Simulation summary

MS-PBEl gives WTi2C2 (No. 160) (remark: doubtful: it includes the strain energy of another functional's geometry) a formation energy of -0.64 eV/atom. r2SCAN+D3(BJ) gives MgBi2F12 (P-1) a formation energy of -2.37 eV/atom. hybrid DFT (HSE06) gives Sc3LuH4O4Se4 (No. 8) a formation energy of -2.01 eV/atom. WC gives ZnK3H5 (No. 140) (remark: doubtful: it includes the strain energy of another functional's geometry) a formation energy of -0.25 eV/atom. DFT-PBEsol predicts that Y3PBi2 (P-3m1) has a formation energy of -1.16 eV/atom. PET-OMat-S+D3(BJ) (machine-learned potential) predicts that ZrBr2I2 (No. 15) has a formation energy of -1.48 eV/atom. BEEF-vdW predicts that Zn2Cu4Y3 (No. 12) (remark: doubtful: it includes the strain energy of another functional's geometry) has a formation energy of -0.29 eV/atom. PBEsol+D3(BJ) gives Sn4BiAsP (P21/m) (remark: doubtful: it includes the strain energy of another functional's geometry) a formation energy of -0.07 eV/atom. hybrid DFT (HSE06) predicts that KCuTe (P63/mmc) has a formation energy of -0.76 eV/atom. WC gives SnAuBa (No. 187) (remark: doubtful: it includes the strain energy of another functional's geometry) a formation energy of -0.75 eV/atom. hybrid DFT (HSE06) gives Ga4Al2P4SbAs (Cmmm) (remark: doubtful: it includes the strain energy of another functional's geometry) a formation energy of -0.01 eV/atom. DFT (r2SCAN) predicts that ScNi2Sb (P63/mmc) has a formation energy of -0.61 eV/atom. SOGGA gives Ti3Fe2O8 (No. 12) (remark: doubtful: it includes the strain energy of another functional's geometry) a formation energy of -2.36 eV/atom. MACE-MPA-0 (machine-learned potential) gives Bi4Y2La3Sb (No. 44) a formation energy of -1.04 eV/atom. DFT-PBEsol gives InAlGa3Sb5 (Cm) a formation energy of -0.10 eV/atom. DFT (r2SCAN) gives Pt4Se3SO16 (No. 44) a formation energy of -0.59 eV/atom. DFT (r2SCAN) gives SnZn2Mg2SiO8 (No. 12) a formation energy of -2.30 eV/atom. hybrid DFT (HSE06) gives Ga3NPAs (No. 44) a formation energy of -0.28 eV/atom. hybrid DFT (HSE06) gives Ba2SrCaSe2S2 (P2/m) a formation energy of -2.25 eV/atom. BEEF-vdW gives NiAs-type MgSe a formation energy of -1.24 eV/atom. In the lab, MgSe (NaCl type (B1), Fm-3m) shows a formation enthalpy of -272 kJ/mol (298 K). DFT (LDA) gives ordered PbS0.625Se0.375 (No. 8) a formation energy of -0.57 eV/atom. hybrid DFT (HSE06) gives Cu2ScSi (No. 63) (remark: doubtful: it includes the strain energy of another functional's geometry) a formation energy of -0.46 eV/atom. DFT-PBEsol predicts that Pt2Cu2RuTa (No. 44) has a formation energy of -0.10 eV/atom. PET-OMat-S (machine-learned potential) predicts that Zn2CuIrBa4 (No. 187) has a formation energy of -0.20 eV/atom. SG4 gives SnInAg2Ba (No. 44) (remark: doubtful: it includes the strain energy of another functional's geometry) a formation energy of -0.35 eV/atom. r2SCAN+D3(BJ)-ATM predicts that TiHf3Sr4O11 (No. 6) (remark: doubtful: it includes the strain energy of another functional's geometry) has a formation energy of -3.46 eV/atom. DFT (LDA) gives SnAu2Cu3 (No. 5) a formation energy of -0.02 eV/atom. BLYP gives Ir4Bi3SbSe4 (R3) (remark: doubtful: it includes the strain energy of another functional's geometry) a formation energy of -0.07 eV/atom. SCAN+rVV10 predicts that Cu5Al3Pt4Ta2Ti2 (No. 42) (remark: doubtful: it includes the strain energy of another functional's geometry) has a formation energy of -0.53 eV/atom. DFT (LDA) predicts that In2Au3Pd6Sb (No. 71) (remark: doubtful: it includes the strain energy of another functional's geometry) has a formation energy of -0.35 eV/atom. hybrid DFT (HSE06) predicts that Zn3Be2SSe4 (No. 44) has a formation energy of -0.89 eV/atom. OFR2 gives AlZn3Ca2 (No. 194) (remark: doubtful: it includes the strain energy of another functional's geometry) a formation energy of -0.31 eV/atom.